{"formula": "diffusion of chlorine along the Σ3 (112)[1-10] symmetrical tilt grain boundary in body-centered cubic tungsten", "xc": "r2SCAN", "remark": "this method missed its lab check", "migration barrier of the Cl_W–V_W complex in the [11-1] direction [eV]": 2.79}